| crystal | symmetry | system | method | remark | result |
|---|---|---|---|---|---|
| Y₃MgPt₄Sb₄ | No. 215 | - | PET-OMAD-S (machine-learned potential) | - | Hill shear modulus 46.42 GPa; VRH-averaged elastic modulus E 121.0 GPa; highest zone-center phonon frequency of the computed cell 219.8 cm^-1; energy relative to the composition-weighted average of MgPtSb and YPtSb in their F4̄3m forms 23.44 meV/atom; Hill-averaged Poisson ratio 0.303; polycrystalline longitudinal sound velocity 4.156 km/s |
| BaPtPb3 | I4mm | - | PBEsol | - | Hill shear modulus 16.11 GPa; VRH-averaged elastic modulus E 44.20 GPa; elastic stiffness c11 78.84 GPa; elastic stiffness c12 45.37 GPa; elastic stiffness c13 47.39 GPa; elastic stiffness c33 78.77 GPa |
| La₇GaO₁₂ | No. 1 | - | PBEsol | - | Hill shear modulus 39.84 GPa; VRH-averaged elastic modulus E 106.0 GPa; highest zone-center phonon frequency of the computed cell 572.4 cm^-1; Hill-averaged Poisson ratio 0.330; polycrystalline longitudinal sound velocity 4.911 km/s; isotropic aggregate VS 2.473 km/s |
| La₃Sb₂Te | No. 164 | - | PET-OMat-S (machine-learned potential) | - | Hill shear modulus 26.55 GPa; VRH-averaged elastic modulus E 67.98 GPa; elastic stiffness c11 86.49 GPa; elastic stiffness c12 27.90 GPa; elastic stiffness c13 41.07 GPa; elastic stiffness c33 70.75 GPa |
| Al₄BP₅ | No. 119 | - | PET-MAD-S 1.6 (machine-learned potential) | - | Hill shear modulus 58.27 GPa; VRH-averaged elastic modulus E 143.9 GPa; elastic stiffness c11 172.2 GPa; elastic stiffness c12 30.36 GPa; elastic stiffness c13 61.84 GPa; elastic stiffness c33 164.6 GPa |
| Ni₃Zn₃Si | No. 166 | - | PBEsol | - | Hill shear modulus 50.00 GPa; VRH-averaged elastic modulus E 135.6 GPa; elastic stiffness c11 276.2 GPa; elastic stiffness c12 124.8 GPa; elastic stiffness c13 86.22 GPa; elastic stiffness c33 271.2 GPa |
| YInN₂ | No. 31 | - | PBEsol | - | Hill shear modulus 34.88 GPa; VRH-averaged elastic modulus E 95.69 GPa; Hill-averaged Poisson ratio 0.371; polycrystalline longitudinal sound velocity 5.420 km/s; isotropic aggregate VS 2.451 km/s |
| AuRhCu₂ | No. 123 | - | PET-OMAD-S (machine-learned potential) | doubtful: it relaxed to a cell whose proportions differ from the given one's by over 8% | Hill shear modulus 48.25 GPa; VRH-averaged elastic modulus E 132.9 GPa; elastic stiffness c11 245.1 GPa; elastic stiffness c12 135.4 GPa; elastic stiffness c13 171.9 GPa; elastic stiffness c33 187.4 GPa |
| Sc₄Ti₂MgZnN₂ | No. 139 | - | PET-OMat-S (machine-learned potential) | - | Hill shear modulus 75.11 GPa; VRH-averaged elastic modulus E 182.6 GPa; highest zone-center phonon frequency of the computed cell 515.0 cm^-1; Hill-averaged Poisson ratio 0.216; polycrystalline longitudinal sound velocity 7.245 km/s; isotropic aggregate VS 4.363 km/s |
| CdHgZn₂S₄ | No. 111 | - | Stillinger-Weber (force field) | - | Hill shear modulus 27.60 GPa; VRH-averaged elastic modulus E 73.83 GPa; elastic stiffness c11 110.4 GPa; elastic stiffness c12 67.54 GPa; elastic stiffness c13 56.46 GPa; elastic stiffness c33 101.9 GPa |
| MgS | P63mc | started as P63mc | PBEsol | - | Hill shear modulus 18.11 GPa; VRH-averaged elastic modulus E 49.25 GPa; E − E(P42/mnm) -22.64 meV/atom; Hill-averaged Poisson ratio 0.359; polycrystalline longitudinal sound velocity 6.306 km/s |
| In₅SnBi₂SbTe | No. 1 | - | MACE-MPA-0+D3(BJ) (machine-learned potential) | - | Hill shear modulus 11.64 GPa; VRH-averaged elastic modulus E 31.79 GPa; highest zone-center phonon frequency of the computed cell 185.9 cm^-1; energy relative to the composition-weighted average of In₅SnSb₃Te and In₅SnBi₃Te in their P1 forms 0.796 meV/atom; Hill-averaged Poisson ratio 0.365; polycrystalline longitudinal sound velocity 2.970 km/s |
| Sr₃CaCl₈ | No. 139 | - | SevenNet-0 (machine-learned potential) | - | Hill shear modulus 13.20 GPa; VRH-averaged elastic modulus E 35.34 GPa; elastic stiffness c11 73.17 GPa; elastic stiffness c12 19.18 GPa; elastic stiffness c13 17.86 GPa; elastic stiffness c33 72.25 GPa |
| Ti₃GaC | No. 63 | - | MACE-MPA-0 (machine-learned potential) | - | Hill shear modulus 77.36 GPa; VRH-averaged elastic modulus E 196.0 GPa; Hill-averaged Poisson ratio 0.267; polycrystalline longitudinal sound velocity 6.761 km/s; isotropic aggregate VS 3.814 km/s; θD from elastic constants 523.2 K |
| NbNiAs | No. 189 | - | MACE-MPA-0 (machine-learned potential) | - | Hill shear modulus 64.43 GPa; VRH-averaged elastic modulus E 175.0 GPa; elastic stiffness c11 284.6 GPa; elastic stiffness c12 162.7 GPa; elastic stiffness c13 176.3 GPa; elastic stiffness c33 250.9 GPa |
| YRh₃Al₂ | No. 191 | - | PET-OMat-S (machine-learned potential) | - | Hill shear modulus 76.00 GPa; VRH-averaged elastic modulus E 193.5 GPa; elastic stiffness c11 238.0 GPa; elastic stiffness c12 75.38 GPa; elastic stiffness c13 98.53 GPa; elastic stiffness c33 261.3 GPa |
| cubic perovskite cesium magnesium chloride | - | - | PBEsol | - | Hill shear modulus 21.89 GPa; VRH-averaged elastic modulus E 54.49 GPa; elastic stiffness c11 63.71 GPa; elastic stiffness c12 21.49 GPa; elastic stiffness c44 22.43 GPa |
| MgScAuPt | No. 99 | - | PET-MAD-S 1.6 (machine-learned potential) | - | Hill shear modulus 35.46 GPa; VRH-averaged elastic modulus E 94.18 GPa; elastic stiffness c11 121.7 GPa; elastic stiffness c12 81.34 GPa; elastic stiffness c13 76.73 GPa; elastic stiffness c33 110.9 GPa |
| Cs₅F₄I | No. 12 | - | PBEsol | - | Hill shear modulus 6.76 GPa; VRH-averaged elastic modulus E 17.28 GPa; Hill-averaged Poisson ratio 0.277; polycrystalline longitudinal sound velocity 2.250 km/s; isotropic aggregate VS 1.249 km/s |
| YCu₂As₂ | No. 164 | - | PET-OMat-S (machine-learned potential) | - | Hill shear modulus 31.65 GPa; VRH-averaged elastic modulus E 84.86 GPa; elastic stiffness c11 145.8 GPa; elastic stiffness c12 60.30 GPa; elastic stiffness c13 62.34 GPa; elastic stiffness c33 138.0 GPa |
| HgMgZn₂SeTe₃ | No. 6 | - | PBEsol | - | Hill shear modulus 17.42 GPa; VRH-averaged elastic modulus E 46.25 GPa; highest zone-center phonon frequency of the computed cell 284.5 cm^-1; energy relative to the composition-weighted average of HgZn₃SeTe₃ and HgMg₃SeTe₃ in their Amm2 forms 16.53 meV/atom; Hill-averaged Poisson ratio 0.328; polycrystalline longitudinal sound velocity 3.419 km/s |
| Nb₂Mo₅W | No. 139 | - | PET-MAD-S 1.6 (machine-learned potential) | - | Hill shear modulus 85.80 GPa; VRH-averaged elastic modulus E 220.7 GPa; highest zone-center phonon frequency of the computed cell 234.5 cm^-1; energy relative to the composition-weighted average of NbW₃ and NbMo₃ in their P4/mmm forms -14.37 meV/atom; Hill-averaged Poisson ratio 0.286; polycrystalline longitudinal sound velocity 5.134 km/s |
| Fe₃CoNi₂ | No. 47 | - | PET-OMat-S (machine-learned potential) | - | Hill shear modulus 62.71 GPa; VRH-averaged elastic modulus E 166.1 GPa; Hill-averaged Poisson ratio 0.324; polycrystalline longitudinal sound velocity 5.331 km/s; isotropic aggregate VS 2.719 km/s; θD from elastic constants 405.2 K |
| ScInAl₂N₄ | No. 115 | - | PET-OMat-S (machine-learned potential) | - | Hill shear modulus 68.93 GPa; VRH-averaged elastic modulus E 180.2 GPa; elastic stiffness c11 283.0 GPa; elastic stiffness c12 57.95 GPa; elastic stiffness c13 128.2 GPa; elastic stiffness c33 206.4 GPa |